Computed values

Cs2Ge2Se5 (space group C2/c), (110) facet, terminated by Se over Cs, from the bulk band edges by HSE06 → ionization potential 5.51 eV
SrAgSeF (space group P4/nmm), (101) facet, terminated by Sr over AgF, from the bulk band edges by r²SCAN → ionization potential 3.44 eV
Zn2VO(PO4)2 (space group I4cm), (310) facet, terminated by O over O, O and ZnOP, from the bulk band edges by r²SCAN+U → ionization potential 7.57 eV
NaFeF3 (space group Cmcm), (011) facet, terminated by F over F and F, from the bulk band edges by HSE06 → ionization potential 6.08 eV
In3AlSb4 (space group P-43m), (100) facet, terminated by half a plane of In over 2 Sb, from the bulk band edges by HSE06 → ionization potential 4.67 eV
FeVO4-II, (010) facet, terminated by half a plane of Fe over 2 O, from the bulk band edges by r²SCAN+U → ionization potential 8.43 eV
Ga3AlP4 (space group P-43m), (110) facet, terminated by GaAlP2 over Ga2P2, from the bulk band edges by HSE06 → ionization potential 5.85 eV
HgCdTe2 (space group Cm), (31-3) surface, ending in HgCdTe2 over HgCdTe2, from the bulk band edges by r²SCAN+rVV10 → ionization potential 5.18 eV
LaAsTe (space group Pnma), (101) surface, ending in LaTe over Te, from the bulk band edges by r²SCAN+rVV10 → ionization potential 4.09 eV
InGa7O12 (space group P-1), (01-1) facet, terminated by 4 Ga over O, from the bulk band edges by r²SCAN → ionization potential 8.23 eV
BiTaO4 (space group P-1), (001) facet, terminated by O over Bi, O, O, Ta and O, from the bulk band edges by HSE06 → ionization potential 6.79 eV
ZnBeS2 (space group Pna21), (110) facet, terminated by S over Be, from the bulk band edges by r²SCAN → ionization potential 6.50 eV
AgBiW2O8 (space group I-4), (112) surface, ending in O over O, from the bulk band edges by r²SCAN → ionization potential 7.00 eV
Sr3V2O8 (space group R-3m), (01-15) surface, ending in O over 2 O, from the bulk band edges by HSE06 → ionization potential 7.51 eV
LaI3 (space group Cmcm), (021) facet, terminated by I over La, from the bulk band edges by HSE06 → ionization potential 6.65 eV
BeZnSi2P4 (space group I-4), (001) facet, terminated by half a plane of P over ZnSi, from the bulk band edges by r²SCAN → ionization potential 5.94 eV